First-principles data

| Crystal | Case | Functional | Remark | Shortest Mg-C bond distance [Å] | Maximum Mg–C bond length [Å] | Shortest Mg–O_surf bond distance [Å] | Longest Mg–O(surf) bond length [Å] | Height above the topmost non-hydrogen atom of the adsorbate-free surface [Å] |
|---|---|---|---|---|---|---|---|---|
| hydroxylated wurtzite ZnO(10-10) with 3.0 terminal OH, 3.0 bridging OH and 3.0 H2O per nm² | Mg atom (in C5H5Mg; bonded to 5 C, and to 3 O of the surface) of the adsorbed product of the step O-H* + MgCp2 → O-Mg(C5H5)* + CpH, coverage 0.75 per nm² | r2SCAN+rVV10 | the product may have lower forms | 2.36 | 2.50 | 1.96 | 2.15 | 0.4 |